| Crystal | System | Method | Remark | Seebeck coefficient at 600 K (doping 1e+18 per cm³) [μV/K] | Seebeck coefficient at 600 K (doping 1e+19 per cm³) [μV/K] | Seebeck coefficient at 600 K (doping 1e+20 per cm³) [μV/K] | Seebeck coefficient at 600 K (doping 1e+21 per cm³) [μV/K] |
|---|---|---|---|---|---|---|---|
| columbite-type magnesium niobate | electrons as charge carriers | HSE06+SOC | The electrons are so heavy that they may hop rather than move in bands, which the calculation assumes | -814 | -616 | -418 | -222 |